Computed values

- Sr4PdBi2Sb2 (C2/m): r²SCAN+rVV10 interband ε2 (0.5 eV) 4.8, interband ε2 (0.75 eV) 8.9, interband ε2 (1 eV) 11, interband ε2 (1.25 eV) 22, interband ε2 (1.5 eV) 20, interband ε2 (2 eV) 17
- Ag5Br6 (C2/m): r²SCAN+rVV10 interband ε2 (0.5 eV) 19, interband ε2 (0.75 eV) 3.1, interband ε2 (1 eV) 0.85, interband ε2 (1.25 eV) 0.28, interband ε2 (1.5 eV) 0.13, interband ε2 (2 eV) 0.06
- monoclinic CuPt3La4 (Pm, no. 6): r2SCAN interband ε2 (3 eV) 12, interband ε2 (5 eV) 8.2
- Y5Te5Se2 (C2/m): r²SCAN+rVV10 interband ε2 (3 eV) 7.5, interband ε2 (5 eV) 9.5
- tetragonal AlZnHf6 (P4/mmm, no. 123): r2SCAN interband ε2 (3 eV) 14, interband ε2 (5 eV) 7.9
- orthorhombic V3B3C (Cmcm, no. 63): r2SCAN interband ε2 (0.5 eV) 67, interband ε2 (0.75 eV) 50, interband ε2 (1 eV) 34, interband ε2 (1.25 eV) 32, interband ε2 (1.5 eV) 33, interband ε2 (2 eV) 24
- hexagonal ZnPd3 (P6_3/mmc, no. 194): r2SCAN interband ε2 (0.5 eV) 57, interband ε2 (0.75 eV) 46, interband ε2 (1 eV) 38, interband ε2 (1.25 eV) 30, interband ε2 (1.5 eV) 23, interband ε2 (2 eV) 17
- rhombohedral AlPtCaBa (R3m, no. 160): r²SCAN+rVV10 interband ε2 (3 eV) 2.8, interband ε2 (5 eV) 3.6
- orthorhombic Au3Ag2Ba8 (Cmmm, no. 65): r2SCAN interband ε2 (3 eV) 5.3, interband ε2 (5 eV) 4.3
- Ca2Rh3Sb (R-3m): r2SCAN interband ε2 (0.5 eV) 96, interband ε2 (0.75 eV) 38, interband ε2 (1 eV) 36, interband ε2 (1.25 eV) 33, interband ε2 (1.5 eV) 26, interband ε2 (2 eV) 16
- rhombohedral NiV3Hf2 (R-3m, no. 166): r2SCAN interband ε2 (3 eV) 16, interband ε2 (5 eV) 8.8
- hexagonal Al3AuIrNiZr3 (P-6, no. 174): r2SCAN interband ε2 (3 eV) 15, interband ε2 (5 eV) 9.8
- Heusler SnMnRu2: r2SCAN interband ε2 (0.5 eV) 26, interband ε2 (0.75 eV) 27, interband ε2 (1 eV) 24, interband ε2 (1.25 eV) 21, interband ε2 (1.5 eV) 22, interband ε2 (2 eV) 21
- SnSe (Fmm2): r²SCAN+rVV10 interband ε2 (0.5 eV) 0.00, interband ε2 (0.75 eV) 0.16, interband ε2 (1 eV) 8.8, interband ε2 (1.25 eV) 8.2, interband ε2 (1.5 eV) 10, interband ε2 (2 eV) 26
- tetragonal AuPt2Zr (I-4m2, no. 119): r2SCAN interband ε2 (0.5 eV) 0.66, interband ε2 (0.75 eV) 3.9, interband ε2 (1 eV) 6.0, interband ε2 (1.25 eV) 8.1, interband ε2 (1.5 eV) 13, interband ε2 (2 eV) 18
- monoclinic In2ZnAg2 (C2/c, no. 15): r2SCAN interband ε2 (0.5 eV) 123, interband ε2 (0.75 eV) 80, interband ε2 (1 eV) 57, interband ε2 (1.25 eV) 42, interband ε2 (1.5 eV) 33, interband ε2 (2 eV) 18